Q: What does r2SCAN give for the (001) surface of zirconium titanium oxide (ZrTiO4) (P21) (10.3 Å thick film)?
A: The conduction band minimum below the vacuum level is 1.39 eV.

Task: estimate the LDA result for the (0001) ilmenite-type MgGeO3 surface (9.3 Å thick film).
Answer: conduction band minimum below the vacuum level 2.69 eV

Experiment gives BN (cubic, F-43m) an electron affinity of -0.3 eV.
Q: What does HSE06@PBE give for a nanosheet of BN (P-6m2) (3-layer stack)?
A: The conduction band minimum below the vacuum level is 0.89 eV.

Q: What does PBEsol give for a nanosheet of SnGeSe3S?
A: The conduction band minimum below the vacuum level is 5.64 eV.

Task: estimate the LDA result for the (11-20) surface of cadmium mercury selenide (CdHgSe2) (P3m1) (4.4 Å thick film).
Answer: conduction band minimum below the vacuum level 4.32 eV

Measurements on Al2O3 (phase not stated) find an electron affinity of 1.35 eV.
Task: estimate the PBEsol result for the (11-20) surface of Al2O3 (R3m) (6.0 Å film).
Answer: conduction band minimum below the vacuum level 2.70 eV

As measured, HfO2 (phase not stated) has an electron affinity of 2.5 eV.
Q: What does PBE give for the (100) surface of hafnium oxide (HfO2) (P42/nmc) (10.7 Å thick film)?
A: The conduction band minimum below the vacuum level is 1.86 eV.

In experiments on Bi2Te3 (R-3m), the electron affinity is 5.2 eV.
Task: estimate the LDA result for a sheet of Bi2Te3 (R-3m) (1 layer).
Answer: conduction band minimum below the vacuum level 4.66 eV

Task: estimate the PBE result for the (11-20) Cd2MgSeTe2 surface (P3m1) (6.8 Å thick film).
Answer: conduction band minimum below the vacuum level 3.73 eV

Task: estimate the PBEsol result for the (11-20) surface of Zn2SSe (R3m) (3.9 Å film).
Answer: conduction band minimum below the vacuum level 3.30 eV

Q: What does revPBE give for the (001) rock-salt KH surface (16.8 Å thick film) (remark: doubtful: the cell, or its vacuum, may be too small for this result)?
A: The conduction band minimum below the vacuum level is 0.77 eV.

Q: What does PBE0@PBE give for a nanosheet of BiSbSe2Te (C2/m) (1L nanosheet)?
A: The conduction band minimum below the vacuum level is 4.21 eV.

Q: What does PBE give for a (110) film of InN (about 8 Å thick, with Sc for the outermost In)?
A: The conduction band minimum below the vacuum level is 3.53 eV.

Task: estimate the PBE+D3(BJ) result for a nanosheet of lithium bismuth chloride (LiBiCl4) (C2/m) (2-layer stack).
Answer: conduction band minimum below the vacuum level 4.56 eV

Task: estimate the PBEsol result for the (11-20) Ca2NI surface (R-3m) (3.8 Å thick film).
Answer: conduction band minimum below the vacuum level 1.95 eV

Task: estimate the PBEsol result for the (111) surface of Cs2ZrI6 (Fm-3m) (20.0 Å film).
Answer: conduction band minimum below the vacuum level 3.81 eV